1. Sb2Ti8Zn (space group P-1), neutral missing titanium atom (site 2 of 4), 33-atom cell, μi = μi(pure element): PET-OMAD-S (machine-learned potential) energy of formation 1.76 eV